{"formula": "monoclinic HfO2", "sg": "P21/c", "case": "vanadium (V, which isn't a vacancy) on Hf's site, charge -2, spin 3/2, about C1 symmetry, nucleus: O with 3 Hf at 2.07 to 2.12 Å, 2.67 Å from the atom with the most spin", "xc": "r²SCAN on HSE06 geometries", "electric quadrupole interaction constant eQV_zz/h of O-17 [MHz]": 1.88, "spin density integrated over the atom's Voronoi cell [electrons]": 0.031}
{"formula": "HfSiO₄", "sg": "No. 141", "case": "Ti–Y complex (Ti_Hf–Y_Hf), charge 0, spin 1/2, about C1 symmetry, nucleus: O with 1 Si at 1.67 Å, 1 Ti at 2.04 Å and 1 Hf at 2.69 Å, 2.21 Å from the atom with the most spin", "xc": "r²SCAN on HSE06 geometries", "electric quadrupole interaction constant eQV_zz/h of O-17 [MHz]": 6.75, "spin density integrated over the atom's Voronoi cell [electrons]": 0.401}